First-principles data

Calculations on C_O + H near the interface of amorphous SiO2 on amorphous InGaZnO4 (at a depth of 2.2 Å in amorphous InGaZnO4 from interface 2) with HSE06 (remark: one site in one model; one charge is only metastable; the passivant doesn't stay bonded at the defect; includes a wider rearrangement of the stack; an unsure charge correction; this method missed its lab check) yield a transition level above valence band of amorphous InGaZnO4 (+5/+4) of 4.19 eV. With PBEsol ΔSCF on r2SCAN+rVV10 geometries, we obtain for a Si atom (bonded to 2 N and 2 C) of intact adsorbed SiMe2(NMe2)2 on bare Pd(111) (coverage 0.95 per nm²) (remark: its lab check passed, but had no case like this) a core-level Si 2p3/2 binding energy (from the Fermi level, calibrated to one measured line) of 101.34 eV.